DFT results

DFT-r2SCAN predicts that CaAl2Si2-type BaMg2As2(11-20) surface (P-3m1) (11.2-Å-thick slab) has a calculated bandgap energy of 1.43 eV. HSE12s gives Au1 Cu1 Rh1 Zn1(110) surface (F-43m) (8.5-Å-thick slab) a calculated bandgap energy of 0.00 eV.